Compound, Space group, System, Method, Remark, Result
aqueous cleavage of the Si-C bond of Si(OH)F2-CH2SiH3 (a cluster model of SiC or SiCO) by water (helped by NH3), -, "3 further explicit waters, etchant at 1 mol/L, associative path", ωB97M-V/SMD//B3LYP-D4, this method missed its lab check, gas-phase electronic energy term in the Gibbs free energy barrier ΔG‡ at 25 °C 158.4 kJ mol⁻¹; implicit-solvent correction to the activation free energy at 25 °C -7.8 kJ mol⁻¹; ZPE correction to the activation free energy at 25 °C -12.3 kJ mol⁻¹; ΔH_therm contribution to ΔG‡(25 °C) 0.4 kJ mol⁻¹; entropic contribution (−TΔS‡) to the Gibbs free energy of activation at 25 °C -1.9 kJ mol⁻¹
diamond cubic Si, Fd-3m, "Sb on Si's site next to Se on Si's site, charge 0, spin 1/2, about C3v symmetry, nucleus: Si with 4 Si at 2.36 Å, 3.67 Å from the atom with the most spin, mean of 6 alike", HSE06, probably depends on the cell's size; the isotropic part lacks core polarization, ²⁹Si Fermi contact term -13.9 MHz; silicon-29 dipolar hyperfine coupling constant (A∥ − A_iso)/2 -0.65 MHz